{"formula": "monoclinic MgPb5SSe5", "sg": "P2/m", "case": "P dopant on a Se site (next to 6 Pb), 1 in 10", "xc": "DFT (PBEsol)", "calculated gap between filled and empty levels [eV]": 0.000}
{"formula": "Mg5MnS6", "sg": "C2/m", "case": "neutral F interstitial, 36-atom cell", "xc": "DFT (PBEsol)", "calculated gap between filled and empty levels [eV]": 0.219}
{"formula": "rhombohedral Cd4S5Te2Zn3", "sg": "R3m", "xc": "r2SCAN meta-GGA", "calculated gap between filled and empty levels [eV]": 0.065}
{"formula": "monoclinic Bi3O6Sc", "sg": "P21/c", "case": "neutral vacancy on the Sc sublattice, 40-atom cell", "xc": "DD-r2SCANH", "calculated gap between filled and empty levels [eV]": 1.367, "net spin moment of the cell [μB]": 1, "largest spin moment on one atom [μB]": 0.214}
{"formula": "AlN3Ti4 MAX phase", "case": "Cr dopant on an Al site, 25% Cr", "xc": "HSE06 hybrid DFT", "calculated gap between filled and empty levels [eV]": 0.000, "net spin moment of the cell [μB]": 3, "largest spin moment on one atom [μB]": 3.478}
{"formula": "triclinic InLa3NiS6Sb", "sg": "P1", "case": "far pair", "xc": "B1WC", "calculated gap between filled and empty levels [eV]": 1.015}
{"formula": "cubic CaF6Mn", "sg": "Fm-3m", "case": "Fe dopant on a Mn site, 1 in 4", "xc": "WC", "calculated gap between filled and empty levels [eV]": 0.000}
{"formula": "monoclinic ordered In0.6Ga0.4P0.2As0.8", "sg": "Cm", "case": "neutral Ga on the As site (site 2 of 4), 30-atom cell", "xc": "HSE06 hybrid DFT", "calculated gap between filled and empty levels [eV]": 0.000}
{"formula": "cubic AlAu2Zr3", "sg": "Fd-3m", "xc": "vdW-DF2", "calculated gap between filled and empty levels [eV]": 0.000}
{"formula": "orthorhombic Mg2O5W", "sg": "Cmcm", "case": "F dopant on an O site (3-fold site), 1 in 30", "xc": "DD-r2SCANH", "calculated gap between filled and empty levels [eV]": 2.656, "net spin moment of the cell [μB]": 1, "largest spin moment on one atom [μB]": 0.462}
{"formula": "monoclinic ordered Hg0.5Zn0.5Se0.25Te0.75", "sg": "Pm", "xc": "HSE06 hybrid DFT", "calculated gap between filled and empty levels [eV]": 0.461}
{"formula": "triclinic ordered GeS0.375Se0.125Te0.5", "sg": "P1", "case": "B dopant on a Ge site (site 2 of 8), 1 in 16", "xc": "HSE06 hybrid DFT", "calculated gap between filled and empty levels [eV]": 0.146, "net spin moment of the cell [μB]": 1, "largest spin moment on one atom [μB]": 0.370}
{"formula": "monoclinic ordered HfSSe0.5Te0.5", "sg": "Pm", "xc": "HSE03", "calculated gap between filled and empty levels [eV]": 0.125}
{"formula": "tetragonal Cd4CsP3", "sg": "P4/mmm", "case": "Te dopant on a P site (4-fold site), 1 in 12", "xc": "DFT (PBEsol)", "calculated gap between filled and empty levels [eV]": 0.000}
{"formula": "tetragonal As4GaIn4N", "sg": "I-4", "case": "neutral In on the As site, 30-atom cell", "xc": "B3LYP", "calculated gap between filled and empty levels [eV]": 0.083}
{"formula": "cubic MnO2", "sg": "Fd-3m", "case": "neutral vacancy on the O sublattice, 24-atom cell", "xc": "HSE06 hybrid DFT", "remark": "not the ground state", "calculated gap between filled and empty levels [eV]": 0.905, "net spin moment of the cell [μB]": 24, "largest spin moment on one atom [μB]": 3.053}
{"formula": "monoclinic Ag2Cr2S6Sb", "sg": "C2/m", "case": "vanadium dopant on a Cr site, 1 in 6", "xc": "DFT (PBEsol)", "calculated gap between filled and empty levels [eV]": 0.216}
{"formula": "monoclinic Cd2HgO3", "sg": "Cm", "case": "neutral vacancy on the Cd sublattice, 30-atom cell", "xc": "PBEsol0", "calculated gap between filled and empty levels [eV]": 1.229, "net spin moment of the cell [μB]": 2, "largest spin moment on one atom [μB]": 0.598}
{"formula": "tetragonal AlFeO4", "sg": "I41md", "case": "neutral vacancy on the Al sublattice, 36-atom cell", "xc": "HSE06 hybrid DFT", "remark": "not the ground state", "calculated gap between filled and empty levels [eV]": 0.000, "net spin moment of the cell [μB]": 21, "largest spin moment on one atom [μB]": 2.480}
{"formula": "tetragonal ordered Ge0.3Si0.7", "sg": "I-4m2", "case": "neutral vacancy on the Si sublattice (site 2 of 4), 50-atom cell", "xc": "DFT (PBEsol)", "calculated gap between filled and empty levels [eV]": 0.000}
{"formula": "tetragonal CaNO2Ta", "sg": "I4/mcm", "case": "W dopant on a Ta site, 1 in 8", "xc": "HSE06 hybrid DFT", "calculated gap between filled and empty levels [eV]": 0.000}
{"formula": "pyrite-type N2Pd", "xc": "rev-vdW-DF2", "calculated gap between filled and empty levels [eV]": 0.057}
{"formula": "monoclinic ordered Ge0.75Si0.25", "sg": "P21/m", "case": "neutral Ge on the Si site, 32-atom cell", "xc": "GFN1-xTB (tight binding)", "calculated gap between filled and empty levels [eV]": 0.025}
{"formula": "triclinic Ge6SSe2Te3", "sg": "P1", "case": "neutral Se on the Ge site (next to 1 S, 4 Se and 1 Te), 24-atom cell", "xc": "DFT (PBEsol)", "calculated gap between filled and empty levels [eV]": 0.000}